r2SCAN gives YTiF6 [Fm-3m] (+1% biaxial strain in the (110) plane, other dimensions held) (remark: doubtful: the run may have ended in a false, metastable or unconverged electronic or spin state) an average DOS within approximately ±0.2 eV of the Fermi level of 0.644 states/eV per atom, a spin polarisation in the vicinity of the Fermi level of 100 %, a strain-induced change in total energy of -7.695 meV/atom and an average in-plane stress (tensile positive) of 1.780 GPa. HISS gives Ni3In [Pm-3m] an average DOS within approximately ±0.2 eV of the Fermi level of 0.294 states/eV per atom, a spin polarisation in the vicinity of the Fermi level of -7.39 % and a maximum spin magnetic moment on a single atom of 0.580 μB. HLE17 predicts that orthorhombic Nb2HfP [Cmcm] (biaxial ε∥ = +3%, (001) plane) has an average DOS within approximately ±0.2 eV of the Fermi level of 0.477 states/eV per atom. PBEsol predicts that infinite-layer CuSrO2 has an average DOS within approximately ±0.2 eV of the Fermi level of 0.178 states/eV per atom and an avg. Fermi velocity vF of 6.758 10⁵ m/s. HSE06 predicts that tetragonal NbHfN [P4/nmm] has an average DOS within approximately ±0.2 eV of the Fermi level of 0.381 states/eV per atom, a Hill shear modulus of 129.6 GPa, a modulus of elasticity (Hill average) of 326.4 GPa, an elastic constant C11 of 368.5 GPa, an elastic constant C12 of 122.7 GPa and an elastic constant C13 of 157.3 GPa. r2SCAN gives cubic Fe5Hf [F-43m] an average DOS within approximately ±0.2 eV of the Fermi level of 0.366 states/eV per atom, a spin polarisation in the vicinity of the Fermi level of -26.74 %, a Hill shear modulus of 94.04 GPa, a modulus of elasticity (Hill average) of 237.5 GPa, an elastic constant C11 of 275.8 GPa and an elastic constant C12 of 112.2 GPa. rVV10 gives ReF6 [R-3] (at 4 GPa) an average DOS within approximately ±0.2 eV of the Fermi level of 0.958 states/eV per atom, a spin polarisation in the vicinity of the Fermi level of 99.94 % and a maximum spin magnetic moment on a single atom of 0.543 μB. PBEsol+SOC predicts that tetragonal Fe4Pd3Pt [I4/mmm] has an average DOS within approximately ±0.2 eV of the Fermi level of 0.629 states/eV per atom, a maximum spin magnetic moment on a single atom of 2.863 μB and a largest orbital moment magnitude on any atom of 0.075 μB. MS2 predicts that trigonal Pt7Fe2 [P-31m] (uniaxial [0001] strain of +0.5%) has an average DOS within approximately ±0.2 eV of the Fermi level of 0.821 states/eV per atom, a spin polarisation in the vicinity of the Fermi level of -21.41 % and a maximum spin magnetic moment on a single atom of 3.251 μB. LDA gives trigonal CoIrRu4 [P3m1] an average DOS within approximately ±0.2 eV of the Fermi level of 0.884 states/eV per atom, a spin polarisation in the vicinity of the Fermi level of -3.43 % and a maximum spin magnetic moment on a single atom of 1.284 μB. AM05 predicts that tetragonal Al2Cu4Y [I4/mmm] (biaxial ε∥ = -3.6%, (001) plane) has an average DOS within approximately ±0.2 eV of the Fermi level of 0.377 states/eV per atom. r2SCAN predicts that trigonal Sn3Ge2Si3 [P3m1] (pressure: 1 GPa) has an average DOS within approximately ±0.2 eV of the Fermi level of 0.148 states/eV per atom. PBEsol gives orthorhombic Ni3Mo [Pmmn] (biaxial ε∥ = -2.4%, (010) plane) an average DOS within approximately ±0.2 eV of the Fermi level of 0.963 states/eV per atom, a strain-induced change in total energy of 20.71 meV/atom and an average in-plane stress (tensile positive) of -11.34 GPa. optB86b-vdW gives trigonal Sn2Co4Fe3 [P-3m1] an average DOS within approximately ±0.2 eV of the Fermi level of 0.888 states/eV per atom, a spin polarisation in the vicinity of the Fermi level of -54.18 % and a maximum spin magnetic moment on a single atom of 2.819 μB. PBEsol gives monoclinic Co2Rh2Ru3 [C2/m] an average DOS within approximately ±0.2 eV of the Fermi level of 1.261 states/eV per atom, a spin polarisation in the vicinity of the Fermi level of -7.68 % and a maximum spin magnetic moment on a single atom of 1.110 μB. PBEsol predicts that Hg4Ag3 [I4/mmm] has an average DOS within approximately ±0.2 eV of the Fermi level of 0.314 states/eV per atom. r2SCAN gives orthorhombic InHf3O [Cmcm] an average DOS within approximately ±0.2 eV of the Fermi level of 0.425 states/eV per atom. PBEsol predicts that tetragonal Ga2NiCo2AuFe2 [P-4m2] has an average DOS within approximately ±0.2 eV of the Fermi level of 0.768 states/eV per atom, a spin polarisation in the vicinity of the Fermi level of -45.57 %, a Hill shear modulus of 62.28 GPa, a modulus of elasticity (Hill average) of 167.8 GPa, an elastic constant C11 of 233.5 GPa and an elastic constant C12 of 142.7 GPa. MS0 predicts that rhombohedral GaIr [R-3m] has an average DOS within approximately ±0.2 eV of the Fermi level of 0.554 states/eV per atom, an avg. Fermi velocity vF of 6.821 10⁵ m/s and a relative total energy (Pnma phase taken as zero) of 24.32 meV/atom. HSE06 gives hexagonal CoRuMo [P6_3/mmc] an average DOS within approximately ±0.2 eV of the Fermi level of 0.351 states/eV per atom. PBEsol gives Ca2Au2Ga3Al [Cm] (+2.4% uniaxial strain along [100]) an average DOS within approximately ±0.2 eV of the Fermi level of 0.300 states/eV per atom, a strain-induced change in total energy of 3.798 meV/atom and a uniaxial normal stress (compression negative) of 2.700 GPa. HSE06 predicts that tetragonal Ga2HgCoSr [P4/mmm] has an average DOS within approximately ±0.2 eV of the Fermi level of 0.404 states/eV per atom. HSE06 predicts that TlHf2C MAX phase (uniaxial [0001] strain of +1.5%) has an average DOS within approximately ±0.2 eV of the Fermi level of 0.167 states/eV per atom. TPSS predicts that rhombohedral AlPtSr2 [R3m] (biaxial ε∥ = +1.2%, (0001) plane) has an average DOS within approximately ±0.2 eV of the Fermi level of 0.841 states/eV per atom and an avg. Fermi velocity vF of 4.171 10⁵ m/s. WC predicts that TaPt4Al5 [P4/mmm] has an average DOS within approximately ±0.2 eV of the Fermi level of 0.412 states/eV per atom. MS2 predicts that orthorhombic NiCrW [Imma] (biaxial ε∥ = +2%, (010) plane) has an average DOS within approximately ±0.2 eV of the Fermi level of 1.101 states/eV per atom. vdW-DF3-opt2 gives hexagonal aluminium diboride [P6/mmm] an average DOS within approximately ±0.2 eV of the Fermi level of 0.126 states/eV per atom. PBEsol predicts that hexagonal NbBaAs2 [P6_3/mmc] has an average DOS within approximately ±0.2 eV of the Fermi level of 0.591 states/eV per atom. r2SCAN gives Cr5Al2C3 [R-3m] an average DOS within approximately ±0.2 eV of the Fermi level of 0.804 states/eV per atom, a spin polarisation in the vicinity of the Fermi level of 62.48 % and a maximum spin magnetic moment on a single atom of 2.078 μB. SOGGA11 gives orthorhombic Al5PtCoTa [Pmm2] an average DOS within approximately ±0.2 eV of the Fermi level of 0.442 states/eV per atom, a Hill shear modulus of 68.57 GPa, a modulus of elasticity (Hill average) of 175.6 GPa, a Poisson's ratio (Hill) of 0.280, a longitudinal wave speed cL in a polycrystal of 5.328 km/s and an isotropic aggregate VS of 2.945 km/s. LDA gives rhombohedral In3Se4 [R-3m] (uniaxial [1-100] strain of -3.6%) an average DOS within approximately ±0.2 eV of the Fermi level of 0.165 states/eV per atom. r2SCAN gives monoclinic Ni7ScZr [Cm] an average DOS within approximately ±0.2 eV of the Fermi level of 0.840 states/eV per atom.